At the PET-OMat-S (machine-learned potential) level, a neutral Cu vacancy in tetragonal GaCu2Hf2 [P4/mbm, tetragonal] (pure-element reservoirs, 30-atom supercell) shows a formation energy E_f of 1.00 eV.
At the HSE06 level, a neutral Co vacancy in tetragonal Ni5Co4Fe4 [I4/m, tetragonal] (pure-element reservoirs, 26-atom supercell) (remark: doubtful: it includes the strain energy of another functional's geometry) shows a formation energy E_f of 1.53 eV.
At the optB88-vdW level, a neutral Rh-on-Hf antisite in cubic InRhRuHf [F-43m, cubic] (pure-element reservoirs, 32-atom supercell) (remark: doubtful: it includes the strain energy of another functional's geometry) shows a formation energy E_f of 3.03 eV.
At the HSE06 level, a neutral H vacancy (site 2 of 2) in rhombohedral HfTeH2 [R3m, rhombohedral] (pure-element reservoirs, 64-atom supercell) (remark: doubtful: it includes the strain energy of another functional's geometry) shows a formation energy E_f of 0.38 eV.
At the r²SCAN+D3(BJ) level, neutral interstitial As in orthorhombic Ga6P2As3Sb [Pmm2, orthorhombic] (pure-element reservoirs, 24-atom supercell) shows a formation energy E_f of 3.29 eV.
At the AM05 level, neutral Li at an interstitial site in triclinic Pb6MgS7 [P-1, triclinic] (pure-element reservoirs, 28-atom supercell) (remark: doubtful: it includes the strain energy of another functional's geometry) shows a formation energy E_f of -0.25 eV.
According to r2SCAN, neutral interstitial Mg in tetragonal BiPt6Mg [P4/mmm, tetragonal] (pure-element reservoirs, 32-atom supercell) has a formation energy E_f of 2.43 eV.
According to SevenNet-0 (machine-learned potential), a neutral Au vacancy (next to 1 Co, 1 Cu and 6 Sn) in trigonal Sn6Cu3Au2Co [P3m1, trigonal] (pure-element reservoirs, 36-atom supercell) has a formation energy E_f of 1.02 eV.
According to SCAN+rVV10, a neutral Ta vacancy in trigonal TaHf2Se4Te2 [P3m1, trigonal] (pure-element reservoirs, 36-atom supercell) (remark: doubtful: it includes the strain energy of another functional's geometry) has a formation energy E_f of 1.45 eV.
According to PET-MAD-S 1.6 (machine-learned potential), a neutral Si vacancy in orthorhombic PdZr2Si2 [Immm, orthorhombic] (pure-element reservoirs, 35-atom supercell) has a formation energy E_f of 2.88 eV.
At the rVV10 level, a neutral O interstitial in GeC [P2/m] (32-atom cell, Ge-rich) shows a formation energy E_f of -2.27 eV.
At the HSE06 level, a neutral Si-on-Au antisite in orthorhombic AuYSi [Pnma, orthorhombic] (pure-element reservoirs, 24-atom supercell) (remark: doubtful: it includes the strain energy of another functional's geometry) shows a formation energy E_f of 1.09 eV.
According to HSE06, a neutral Mo vacancy (12-fold site) in WMo [R3] (32-atom cell, Mo-rich) (remark: doubtful: it includes the strain energy of another functional's geometry) has a formation energy E_f of 4.35 eV.
According to optB88-vdW, a neutral Ge vacancy (site 3 of 7) in orthorhombic SnGe11 [Pmm2, orthorhombic] (24-atom host supercell, Ge-rich regime) (remark: doubtful: it includes the strain energy of another functional's geometry) has a formation energy E_f of 0.93 eV.
According to SevenNet-0 (machine-learned potential), a neutral In-on-Mg antisite in MgIn2Se4 [P-42m] (28-atom cell, from the pure elements) has a formation energy E_f of 1.10 eV.
According to r²SCAN+SOC, a neutral Pt vacancy (site 3 of 4) in triclinic ZnPt4SrSb [P-1, triclinic] (pure-element reservoirs, 42-atom supercell) (remark: doubtful: it includes the strain energy of another functional's geometry) has a formation energy E_f of 1.98 eV.
At the PBEsol level, a neutral O vacancy (next to 1 Na and 3 Zn) in monoclinic Zn3NaKO4 [Cm, monoclinic] (pure-element reservoirs, 27-atom supercell) shows a formation energy E_f of 3.77 eV.
At the LDA level, a neutral As vacancy (site 3 of 7) in In5Ga2As7 [R3m] (42-atom cell, from the pure elements) (remark: doubtful: it includes the strain energy of another functional's geometry) shows a formation energy E_f of 2.48 eV.
At the PBEsol level, a neutral Cl-on-Au antisite in Fr4AuCl3 [Cmmm] (32-atom cell, from the pure elements) shows a formation energy E_f of -3.76 eV.
According to PET-OMat-S (machine-learned potential), a neutral As-on-P antisite (next to 3 Al and 1 In) in monoclinic ordered In0.625Al0.375P0.375As0.625 [Pm, monoclinic] (pure-element reservoirs, 32-atom supercell) has a formation energy E_f of 0.09 eV.
At the PBEsol level, a neutral Ga-on-Cr antisite in orthorhombic GaCr2Ti2S8 [Imm2, orthorhombic] (pure-element reservoirs, 26-atom supercell) shows a formation energy E_f of 0.55 eV.
According to HSE06+D3(BJ), a neutral S vacancy in WSSe [Pnma] (24-atom cell, from the pure elements) (remark: doubtful: it includes the strain energy of another functional's geometry) has a formation energy E_f of 4.22 eV.
According to PET-MAD-S 1.6 (machine-learned potential), a neutral Ga vacancy in trigonal Al6Ga2Ru [P31m, trigonal] (pure-element reservoirs, 27-atom supercell) has a formation energy E_f of 0.91 eV.
At the LDA level, a neutral Al vacancy (site 2 of 2) in orthorhombic ordered In1.5Al1.5BN4 [Cmm2, orthorhombic] (pure-element reservoirs, 32-atom supercell) (remark: doubtful: it includes the strain energy of another functional's geometry) shows a formation energy E_f of 7.98 eV.